## wurtzite GaAs (space group P63mc)
PBE+D3 results
hole mass (harmonic mean over directions): 0.100 m_e
measured: GaAs (zinc blende, F-43m): hole mass 0.5 m_e

## GaInCu₂O₄ (space group P6̄m2, no. 187), superlattice period 2 + 2
GGA-PBE results
remark: doubtful
hole mass (harmonic mean over directions): 3.073 m_e